At the r2SCAN level, tetragonal Al2F7K in #139 shows a calculated band gap Eg of 6.05 eV.

At the r²SCAN+rVV10 level, monoclinic CsNaSe5Sn2 in #9 shows a calculated band gap Eg of 1.29 eV.

According to HSE06, orthorhombic Cs2Sb2Si in #72 has a calculated band gap Eg of 1.20 eV.

At the GW (G₀W₀@r²SCAN) level, orthorhombic Cs2Se (cesium selenide) in #61 (start: r²SCAN) shows a calculated band gap Eg of 3.47 eV.

At the r²SCAN0 level, scheelite-type F4SrZn shows a calculated band gap Eg of 8.85 eV.

According to HSEsol, tetragonal Ba3S5Sn in #140 has a calculated band gap Eg of 2.71 eV.

At the HSE06 level, monoclinic Ba2Se4Si in #11 shows a calculated band gap Eg of 3.26 eV.

According to HSE06, trigonal BeF6Sr2 in #164 has a calculated band gap Eg of 10.25 eV.

According to HSE06, rhombohedral LiSbO3 (lithium antimonate) in #161 has a calculated band gap Eg of 3.78 eV.

At the optB86b-vdW level, matlockite-type lead fluorobromide shows a calculated band gap Eg of 2.56 eV.

According to r²SCAN0, BeCO3 in C2221 has a calculated band gap Eg of 10.86 eV.

According to DD-r²SCANH with spin-orbit coupling, rhombohedral As2Cu3Rb3 in #166 has a calculated band gap Eg of 2.45 eV.